Crystal, Symmetry, Method, Result, measured
Lu₁₀Mg₃Ti₃O₂₄, #2, r2SCANh, calculated least direct gap 4.14 eV; density 8.52 g/cm³; energy above competing phases 38 meV/atom, -
Tl₃SbSe₃, #160, r2SCAN+rVV10, calculated least direct gap 1.25 eV, -
NeCs₂SiF₆, #225, r2SCAN0, calculated least direct gap 10.91 eV; density 4.01 g/cm³; energy above competing phases 1 meV/atom, -
Rb₂MgSiO₄, #7, DFT-PBE, calculated least direct gap 3.70 eV, -
Ba₂BeH₆, #225, r2SCANh, calculated least direct gap 3.33 eV; density 4.21 g/cm³, -
cuprous bromide, #70, DFT-r2SCAN, calculated least direct gap 1.24 eV, CuBr (F-43m): band gap 3.08 eV (direct)
Th₂N₂Te₃, #71, DFT-HSE06, calculated least direct gap 0.54 eV, -
K₂HfTe₃, #12, DFT-PBE, calculated least direct gap 1.35 eV, -